Within DFT-PBEsol, Mn3Pb (space group P63/mmc) is found to have a transverse speed of sound in a polycrystal of 2.303 km/s and an elastic Debye temperature of 317.8 K.

Within DFT-PBEsol, Y<sub>2</sub>ScAlN<sub>4</sub> (space group Pmmm) is found to have a transverse speed of sound in a polycrystal of 5.007 km/s and an elastic Debye temperature of 713.3 K.

Within PET-OMat-S+D3(BJ) (machine-learned potential), CsKAgSb (space group Ama2) is found to have a transverse speed of sound in a polycrystal of 1.395 km/s and an elastic Debye temperature of 138.4 K.

Ag4Au2TaNbS8 (space group P-4m2) was studied in DFT-PBEsol, where its transverse speed of sound in a polycrystal equals 1.729 km/s and its elastic Debye temperature equals 194.2 K.

KTlTeSe<sub>4</sub> (space group Cm) was studied in DFT-PBEsol, where its transverse speed of sound in a polycrystal equals 1.383 km/s and its elastic Debye temperature equals 150.6 K.

Mn<sub>8</sub>FeCoGa<sub>2</sub> (space group P-1) was studied in PET-OMat-S (machine-learned potential), where its transverse speed of sound in a polycrystal equals 2.748 km/s and its elastic Debye temperature equals 396.8 K.

Sr<sub>3</sub>CaCl<sub>4</sub>Br<sub>4</sub> (space group Cm) was studied in SevenNet-l3i5 (machine-learned potential), where its transverse speed of sound in a polycrystal equals 1.659 km/s and its elastic Debye temperature equals 172.0 K.

Within DFT-PBEsol, PbTi<sub>2</sub>SnO<sub>6</sub> (space group Amm2) is found to have a transverse speed of sound in a polycrystal of 2.483 km/s and an elastic Debye temperature of 348.8 K.

Within HISS, Cs<sub>4</sub>Ca<sub>2</sub>MgZnAs<sub>4</sub> (space group I-42m) is found to have a transverse speed of sound in a polycrystal of 1.782 km/s and an elastic Debye temperature of 183.4 K.

Sc<sub>2</sub>MoAlGa<sub>2</sub> (space group C2/m) was studied in PET-OMAD-S (machine-learned potential), where its transverse speed of sound in a polycrystal equals 3.133 km/s and its elastic Debye temperature equals 401.9 K.

Within DFT-PBEsol, BaCoPtP<sub>2</sub> (space group I-4m2) is found to have a transverse speed of sound in a polycrystal of 2.333 km/s and an elastic Debye temperature of 291.6 K.

ordered Ta<sub>0.5</sub>Nb<sub>0.5</sub>Pt<sub>4</sub> (space group P4/m) was studied in PET-OMAD-S (machine-learned potential), where its transverse speed of sound in a polycrystal equals 2.123 km/s and its elastic Debye temperature equals 286.0 K.